[r²SCAN] CuEr3GeS7 (P63, hexagonal), 600 K: κ_L,a = 0.96 W/(m·K), lattice thermal conductivity κ_l in the b direction = 0.96 W/(m·K), lattice thermal conductivity along the c axis = 1.1 W/(m·K)
[r2SCAN+rVV10] GeTeSe (P21/m), at 600 K: κ_lat = 0.77 W/(m·K), κ_L (isotopically pure) = 0.77 W/(m·K), κ_ph with boundary scattering for 100 nm grains = 0.68 W/(m·K), lattice heat diffusivity = 0.50 mm²/s, constant-volume volumetric heat capacity ρc_v = 1.53 MJ/(m³ K), anharmonic linewidth/frequency (heat-capacity-weighted, %) = 7.0